TiVCr2N4 (Pmmm), under an applied pressure of 6 GPa by HSE06 (remark: doubtful) → net magnetization 0.46 Bohr magnetons per atom
BaPb3S4 (P4/mmm) by PBEsol → mass density 6.741 g/cc, ⟨dNN⟩ 2.951 angstrom, a-axis length 4.259 angstrom, lattice parameter c 12.05 angstrom, Pb-site bond length averaged over the 6 nearest neighbours 3.001 angstrom
MgZnS2 (P1), ordered Cm structure by HSE06 → cell volume per atom 21.2 Å3/atom
IrRhPt4Al8 (P2/m) by r2SCAN → K0 181 GPa
Bi2Si3O9 (P63/m) by r2SCAN → hole effective mass (harmonic mean over directions) 1.966 m₀
TaMoCr2C2 (Pm) by r2SCAN → mass density 9.795 g/cc, ⟨dNN⟩ 2.026 angstrom, a-axis length 4.614 angstrom, unit cell dimension b 2.943 angstrom, lattice parameter c 5.073 angstrom, angle β between the conventional lattice vectors a and c 94.80 deg
CaSiP2O8 (C2/c), -3.6% uniaxial strain parallel to [001] by r2SCAN → theoretical direct gap Eg,dir 6.788 eV
CaBiF6 (P-3) by optPBE-vdW (remark: doubtful: it includes the strain energy of another functional's geometry) → relative energy vs. R-3 ordering 109.5 meV/atom
TiNb2Mo3 (Cmmm), under biaxial strain of +0.75% in the (010) plane by BEEF-vdW → cell volume per atom 16.7 Å3/atom
LaAu2Li2 (I4/mmm) by PBEsol → N(E) within ~0.2 eV of EF 0.478 states/eV per atom, arithmetic mean of the Voigt and Reuss shear moduli 19.84 GPa, Young's modulus (Voigt–Reuss–Hill average) 53.03 GPa, C11 74.73 GPa, C12 55.14 GPa, C13 38.29 GPa
PtPdCuGa (P4mm) by PBEsol (remark: without LO-TO splitting) → highest phonon wavenumber at q = 0 (without LO–TO splitting) 220 cm-1
Pu2InGe (P4/mmm) by BEEF-vdW (remark: not the ground state) → formation energy -0.42 eV/atom
Mg2PdAl (P4/mmm), -3.6% uniaxial strain along [100] by r2SCAN → lattice parameter c 4.148 angstrom, mass density 4.516 g/cc, ⟨dNN⟩ 2.842 angstrom, shortest Pd–neighbor distance in the first coordination shell 2.842 angstrom, first-shell Pd bond distance (max.) 2.925 angstrom, average strain perpendicular to the loading direction 1.610 %
Nb4Ni3PtSi8 (I-42m) by r2SCAN → formation energy -0.58 eV/atom
Ti3TaMg2C2 (P3m1) by GAM → cell volume per atom 15.2 Å3/atom
1T-tungsten disulfide by r2SCAN+rVV10 → N(E) within ~0.2 eV of EF 0.375 states/eV per atom, average band velocity magnitude at EF 4.546 10⁵ m/s
ZnRhSi2 (P4/nmm) by PET-OMAD-S (machine-learned potential) → cell volume per atom 14.3 Å3/atom
C40 chromium disilicide (P6222), -1% uniaxial strain parallel to [11-20] by LDA → theoretical bandgap 0.32 eV; vs experiment: unstrained CrSi2 (C40 hexagonal, P6222): band gap 0.35 eV (indirect)
Zr2PdS6 (P-1), on the lattice of Ti2PdS6 by SCAN0 → theoretical bandgap 1.65 eV
MoTiSn2Se8 (C2/m) by PBEsol → N(E) within ~0.4 eV of EF 0.507 states/eV per atom
Al5Ga3N8 (C222) by HSE06 → first-shell Ga bond distance (max.) 2.103 angstrom
CuIn4 (I41/a) by PBEsol → cell volume per atom 22.3 Å3/atom
HfTi2Cr2N5 (R3m), under biaxial strain of +1.6% in the (0001) plane by r2SCAN → ε⊥ (normal to the (0001) plane) -1.012 %
CdTiP2O8 (C2/m) by HSE06 → theoretical bandgap 3.87 eV
W2SSe3 (C2/m) by r2SCAN+D3(BJ) → theoretical bandgap 1.06 eV
SnZrGe2O8 (P-42m) by PBEsol (remark: doubtful) → hole effective mass (harmonic mean over directions) 2.451 m₀
Rb2MgH4 (I4/mmm), lattice fixed to that of Cs2MgH4 by HSE06 → C33 2.95 GPa, C44 9.68 GPa, isotropic Poisson ratio (VRH) 0.018, polycrystalline P-wave velocity 2.691 km s⁻¹, isotropic aggregate VS 1.885 km s⁻¹, Debye characteristic temperature from elastic data 225.3 K
Ge5Si10C (P3m1), under biaxial strain of +1% in the (0001) plane by GFN1-xTB (tight binding) → cell volume per atom 21.7 Å3/atom
FeRhNi6 (Fmmm) by GAM → N(E) within ~0.2 eV of EF 1.217 states/eV per atom, electron spin polarization in an energy window around EF -74.87 %, maximum atom-resolved spin moment 3.050 μB
Zr3PtPdNiAl3 (P-62c) by HSE06 → N(E) within ~0.4 eV of EF 0.283 states/eV per atom
AlCo2 (Fd-3m) by WC → N(E) within ~0.2 eV of EF 1.263 states/eV per atom, electron spin polarization in an energy window around EF -59.84 %, maximum atom-resolved spin moment 1.299 μB
Mn2AlGa (P4/mmm) by PBEsol → net magnetization 1.17 Bohr magnetons per atom